* bare Cu(111), reaction [C4H9S]* + AlMe2(OiPr) → Me* + [C4H9S]AlMe(OiPr) (AlMe2(OiPr) = isopropoxodimethylaluminium) at a full inhibitor layer of butanethiol (bound by BuSH → C4H9S* + ½ H2; 6.1 per nm²), less one molecule per cell,, 1.48 nm² cell: r2SCAN+rVV10 (remark: not checked against measurements; an unconfirmed saddle) transition-state energy (relative to the separated reactants) 0.11 eV, activation barrier (from the adsorbed state) 1.01 eV
* a-WO3 surface (4.1 OH nm⁻²) representing the native oxide of tungsten, reaction O-H* + Mo(C6H6)2 → O-Mo(C6H6)(C6H6·H)*, surface cell area 1.46 nm²: HSE06-D3(BJ)//r2SCAN+rVV10 (remark: r2SCAN+rVV10 missed its lab check on barriers; a lower path may exist; a spin crossing wasn't calculated; a structure isn't fully relaxed; its electronic state is in doubt; one patch of a glass that a learned potential made; the path was followed in a higher electronic state) transition-state energy (relative to the separated reactants) -0.34 eV
* Cu2O(100) with 5.6×10¹⁴ cm⁻² bridging OH (copper native oxide model), reaction O-[C3H9Si]* + HfCl4 → O-HfCl3* + [C3H9Si]Cl at a full inhibitor layer of (dimethylamino)trimethylsilane (bound by SiMe3(NMe2) + H* → SiC3H9* + C2H7N; 2.8 per nm²), surface cell area 1.43 nm²: r2SCAN+rVV10 (remark: not checked against measurements) transition-state energy (relative to the separated reactants) 1.69 eV, activation barrier (from the adsorbed state) 2.03 eV
* amorphous TiO2 with 4.1 OH/nm², reaction [C5H7O2]* + Ru(tmm)(CO)3 → [C5H7O2]Ru(tmm)(CO)2* + CO (Ru(tmm)(CO)3 = tricarbonyl(trimethylenemethane)ruthenium) at a full inhibitor layer of acetylacetone (enol) (bound by Hacac + OH* → C5H7O2* + H2O; 2.0 per nm²), less one molecule per cell,, surface cell area 1.46 nm²: optB88-vdW//r2SCAN+rVV10 (remark: not checked against measurements; an unconfirmed saddle; one patch of a glass that a learned potential made) transition-state energy (relative to the separated reactants) 1.04 eV, activation barrier (from the adsorbed state) 2.01 eV
* bare TiN(100) slab, reaction HfCl4 → HfCl3* + Cl* at a full inhibitor layer of trimethoxy(propyl)silane (bound by Si(nPr)(OMe)3 → SiC5H13O2* + CH3O*; 1.7 per nm²), surface cell area 1.78 nm²: r2SCAN+rVV10 (remark: not checked against measurements; from a constrained structure, not a true saddle) transition-state energy (relative to the separated reactants) -1.79 eV, shift of the transition-state energy by the inhibitor (inhibited less uninhibited surface, each at its best site) 0.26 eV
* amorphous Al2O3 with 7.2 OH/nm², reaction BCl3 → BCl2* + Cl*, surface cell area 1.11 nm²: rev-vdW-DF2//r2SCAN+rVV10 (remark: r2SCAN+rVV10 missed its lab check on barriers; one patch of a glass that a learned potential made; other bonds change too; the slab has a lower form) transition-state energy (relative to the separated reactants) -1.20 eV
* amorphous RuO2 film on Ru(0001) bearing 3.8 OH/nm² (model of the native oxide on Ru), reaction pyridine → C5H4N* + H* (by C-H scission), surface cell area 1.57 nm²: optB88-vdW//r2SCAN+rVV10 (remark: r2SCAN+rVV10 missed its lab check on barriers; its electronic state is in doubt; one patch of a glass that a learned potential made) transition-state energy (relative to the separated reactants) 0.04 eV
* a-LaAlO3, reaction La-O + NH3 → La-NH2 + H-O of one molecule with one La-O bond, minimum encountered when sampling such bonds: r2SCAN+rVV10 (remark: barely checked against measurements; a learned potential made the glass; probably about 0.2 eV too low, to judge by coupled cluster on molecules; the search is unsure in glasses with a metal; the attacked bond doesn't fully break) transition-state energy (relative to the free gas and the empty glass) -0.47 eV
* bare W(110), reaction Ru(tmm)(CO)3 → Ru(tmm)(CO)2* + CO* (Ru(tmm)(CO)3 = tricarbonyl(trimethylenemethane)ruthenium), 1.13 nm² cell: RPBE//r2SCAN+rVV10 (remark: r2SCAN+rVV10 missed its lab check on barriers) transition-state energy (relative to the separated reactants) -2.42 eV
* amorphous Si3N4 film surface with NH2 and NH site densities of 4.3 and 4.3 nm⁻², respectively, reaction N-H* + MoCl5 → N-MoCl4* + HCl at a full inhibitor layer of 1,2,4-triazole (bound by triazole + NH2* → C2H2N3* + NH3; 3.4 per nm²), less one molecule per cell,, surface cell area 1.16 nm²: r2SCAN+rVV10 (remark: not checked against measurements; an unconfirmed saddle; its edge-sharing tetrahedra may be unusually reactive; one patch of a glass that a learned potential made; the slab has a lower form) transition-state energy (relative to the separated reactants) -0.08 eV, activation barrier (from the adsorbed state) 1.53 eV, shift of the transition-state energy by the inhibitor (inhibited less uninhibited surface, each at its best site) 0.91 eV
* Si(100)-(2×1), with one Cl on each dimer atom, etch step (*Si)SiCl3 + Cl(g) → *Si• + SiCl4(g) (Cl• breaking the last Si-Si back bond; once the site has reacted with 2 Cl2; Ge in place of one of the site's Si neighbours), 1.18 nm² cell: r2SCAN+rVV10 (remark: this method missed its lab check on barriers; a lower path may exist; includes the strain of a crowded layer; semilocal DFT tends to lower or remove radicals' barriers; without the halogen atom's spin-orbit coupling) transition-state energy (relative to the separated reactants) 0.09 eV
* amorphous HfO2 with 6.7 OH per nm², carrying the product of O-H* + Ru(EtCp)2 → O-Ru(EtCp)* + EtCpH, reaction Ru(EtCp)* + H2 → RuH* + EtCpH, 1.19 nm² cell: ωB97M-V//r2SCAN+rVV10 (remark: not checked against measurements; from a constrained structure, not a true saddle; one patch of a glass that a learned potential made) transition-state energy (relative to the separated reactants) 1.18 eV
* borosilicate glass with four B to 15 Si (modelled as Si30B8O72), reaction Si-O + H2O → Si-OH + H-O of one molecule with one Si-O bond, at one 1.63 Å bond picked as typical, with the attacked Si bonded to 4 O, and the leaving O to 2 Si at an angle of 140° to the bond: rev-vdW-DF2 on r2SCAN+rVV10 geometries (remark: barely checked against measurements; the glass is a bond-switching model; probably about 0.2 eV too low, to judge by coupled cluster on molecules) transition-state energy (relative to the free gas and the empty glass) 1.27 eV, activation barrier (from the molecule's lowest state beside the bond) 1.68 eV
* clean Ru(0001) surface, reaction Hf(NMe2)4 → Hf(NMe2)3* + NMe2* (Hf(NMe2)4 = tetrakis(dimethylamido)hafnium) at a full inhibitor layer of ethanethiol (bound by EtSH → C2H5S* + ½ H2; 6.3 per nm²), less one molecule per cell,, surface cell area 1.57 nm²: r2SCAN+rVV10 (remark: not checked against measurements; a structure isn't fully relaxed; from a constrained structure, not a true saddle; the inhibitors move aside, over an unknown barrier) transition-state energy (relative to the separated reactants) 2.74 eV, activation barrier (from the adsorbed state) 3.40 eV, shift of the transition-state energy by the inhibitor (inhibited less uninhibited surface, each at its best site) 5.94 eV
* clean Mo(110) surface, reaction Ru(EtCp)2 → C14H17Ru* + H* (by C-H scission; Ru(EtCp)2 = bis(ethylcyclopentadienyl)ruthenium) at a full inhibitor layer of aniline (bound by aniline → C6H6N* + ½ H2; 2.6 per nm²), surface cell area 1.54 nm²: optB88-vdW//r2SCAN+rVV10 (remark: not checked against measurements; an unconfirmed saddle) transition-state energy (relative to the separated reactants) 1.74 eV, activation barrier (from the adsorbed state) 2.63 eV, shift of the transition-state energy by the inhibitor (inhibited less uninhibited surface, each at its best site) 4.22 eV
* hydroxylated m-ZrO2(-111) surface (4.5 bridging OH/nm²), reaction O-H* + Ru(EtCp)2 → O-Ru(EtCp)* + EtCpH (Ru(EtCp)2 = bis(ethylcyclopentadienyl)ruthenium) at a full inhibitor layer of trimethoxy(propyl)silane (bound by Si(nPr)(OMe)3 + H* → SiC5H13O2* + CH4O; 2.3 per nm²), less one molecule per cell,, surface cell area 1.33 nm²: r2SCAN+rVV10 (remark: not checked against measurements) transition-state energy (relative to the separated reactants) 1.79 eV, activation barrier (from the adsorbed state) 2.99 eV, shift of the transition-state energy by the inhibitor (inhibited less uninhibited surface, each at its best site) 1.00 eV, reaction energy (from the separated reactants to the adsorbed products) 1.26 eV, reaction energy (from the separated reactants to the separated products) 0.96 eV
* amorphous Si2N2O surface model with NH2, OH and NH groups at respective areal densities of 1.7, 3.4 and 3.4 nm⁻², reaction N-H* + SiHCl3 → N-SiHCl2* + HCl, surface cell area 1.18 nm²: optB88-vdW//r2SCAN+rVV10 (remark: r2SCAN+rVV10 missed its lab check on barriers; its edge-sharing tetrahedra may be unusually reactive; one patch of a glass that a learned potential made; the slab has a lower form) transition-state energy (relative to the separated reactants) -0.10 eV
* model SiOCH: methylated a-SiO2, 2.8 Si-CH3 nm⁻², 1.4 OH nm⁻², reaction Mo(C6H6)2 → Mo(C6H6)* + C6H6, surface cell area 1.45 nm²: optB88-vdW//r2SCAN+rVV10 (remark: r2SCAN+rVV10 missed its lab check on barriers; a lower path may exist; a structure isn't fully relaxed; from a constrained structure, not a true saddle; one patch of a glass that a learned potential made; the slab may have a lower form) transition-state energy (relative to the separated reactants) 0.48 eV
* otherwise H-covered 4H-SiC(000-1) with bilayer steps, reaction SiH2(g) + CH3* → CH2(SiH3)* (insertion in a surface bond) at a surface Si atom at a step's edge, a neighbouring Si bears H, 2.62 nm² cell: r2SCAN+rVV10 (remark: not checked against measurements; a structure isn't fully relaxed) transition-state energy (relative to the separated reactants) 0.34 eV
* hydrogenated a-SiCN containing 39 atom % H (Si36N22C28H54 supercell), reaction Si-CH3 + H2S → Si-SH + CH4 of one molecule with one Si-CH3 bond, for one typical 1.87 Å bond joining the target Si (neighbors: 1 H, 3 C) to the leaving C (neighbors: 3 H, 1 Si, angles to this bond 105°, 113° and 114°): r2SCAN+rVV10 (remark: barely checked against measurements; the glass is a bond-switching model; probably about 0.2 eV too low, to judge by coupled cluster on molecules; the highest of 2 saddles) transition-state energy (relative to the free gas and the empty glass) 1.97 eV, activation barrier (from the molecule's lowest state beside the bond) 2.29 eV
* amorphous Ta2O5, reaction Ta-O + NH3 → Ta-NH2 + H-O of one molecule with one Ta-O bond, at one 2.04 Å bond picked for a low transition state, with the attacked Ta bonded to 6 O, and the leaving O to 2 Ta at an angle of 110° to the bond: r2SCAN+rVV10 (remark: barely checked against measurements; a learned potential made the glass; other bonds change too; probably about 0.2 eV too low, to judge by coupled cluster on molecules; the search is unsure in glasses with a metal; the attacked bond doesn't fully break) transition-state energy (relative to the free gas and the empty glass) 0.13 eV
* clean Co(0001) surface, reaction Ru(tmm)(CO)3 → Ru(tmm)(CO)2* + CO* (Ru(tmm)(CO)3 = tricarbonyl(trimethylenemethane)ruthenium) at a full inhibitor layer of acetylacetone (enol) (bound by Hacac → C5H7O2* + ½ H2; 2.7 per nm²), surface cell area 1.47 nm²: optB88-vdW//r2SCAN+rVV10 (remark: not checked against measurements; from a constrained structure, not a true saddle; the inhibitors move aside, over an unknown barrier) transition-state energy (relative to the separated reactants) 0.89 eV, activation barrier (from the adsorbed state) 1.52 eV, shift of the transition-state energy by the inhibitor (inhibited less uninhibited surface, each at its best site) 3.12 eV
* a-Si4O5N2, reaction Si-O + HF → Si-F + H-O of one molecule with one Si-O bond, attack on Si bonded to 3 O and 1 N, cleaving one 1.64 Å bond to O that bridges 2 Si at 125°, site chosen for low TS energy: r2SCAN+rVV10 (remark: barely checked against measurements; a learned potential made the glass; probably about 0.2 eV too low, to judge by coupled cluster on molecules; the attacked bond doesn't fully break) transition-state energy (relative to the free gas and the empty glass) 0.22 eV, activation barrier (from the molecule's lowest state beside the bond) 0.56 eV
* amorphous SrTiO3, reaction Sr-O + H2O → Sr-OH + H-O of one molecule with one Sr-O bond, at one 2.63 Å bond picked for a low transition state, with the attacked Sr bonded to 7 O, and the leaving O to 1 Ti and 3 Sr at angles of 90°, 118° and 145° to the bond: rev-vdW-DF2 on r2SCAN+rVV10 geometries (remark: barely checked against measurements; a learned potential made the glass; other bonds change too; probably about 0.2 eV too low, to judge by coupled cluster on molecules; the search is unsure in glasses with a metal; the attacked bond doesn't fully break) transition-state energy (relative to the free gas and the empty glass) -0.90 eV